| Compound | Symmetry | Theory | net magnetic moment μ [μB per atom] |
|---|---|---|---|
| InGaO | P6₃/mmc | r2SCAN meta-GGA | 0.00 |
| Hf₆Zr₂C | R3m | r2SCAN meta-GGA | 0.00 |
| La₃CuO₅ | C2/m | r2SCAN meta-GGA | 0.00 |
| Sc₂Zr | P6₃/mmc | r2SCAN meta-GGA | 0.31 |
| Na₅RuO₄ | C2/m | r2SCAN meta-GGA | 0.00 |
| MgGe₂Bi₂ | I4₁/amd | r²SCAN+rVV10 | 0.00 |
| Ti4MoC2N3 | P63/mmc | r2SCAN meta-GGA | 0.00 |
| Ga₃AlO₃ | P2₁/c | r2SCAN meta-GGA | 0.00 |
| AgCuF₃ | P-1 | r²SCAN+U | 0.00 |
| TiSe₂ | Fd-3m | r²SCAN+rVV10 | 0.00 |
| Pb₃S | P4/nmm | r²SCAN+rVV10 | 0.00 |
| Mg2TiNbO5N | Pbca | r2SCAN meta-GGA | 0.00 |